Computed values

Pb impurity at the Σ9 (114)[1-10] symmetric tilt grain boundary in body-centered cubic Mo, lowest-energy site, one solute atom per 0.84 nm²
functional: r2SCAN
r_min(Pb–Mo) measured from the solute: 2.83 Å
Pb solute charge from Bader analysis: -0.14 e
Voronoi cell volume of the Pb solute: 20.6 Å^3